Calculated properties

formula	symmetry	case	functional	remark	result
FeAsO4	C2, monoclinic	Co_Fe center, site fraction 1/4	hybrid DFT (HSE06)	doubtful: it includes the strain energy of another functional's geometry	substitution energy 1.27 eV
In2Ga2AsSb3	Pm, monoclinic	P_Sb center (site 3 of 3), site fraction 1/12	DFT (PBEsol)	-	substitution energy -0.36 eV
CaAu2In	P63/mmc	Sn substituting for In, 1 in 8	DFT (LDA)	doubtful: it includes the strain energy of another functional's geometry	substitution energy 0.07 eV
(1 1 0) Mo5Ag surface	C2/m, monoclinic	thickness t = 7.7 Å	PET-MAD-S 1.6 (machine-learned potential)	-	surface energy γ 2.81 J m⁻²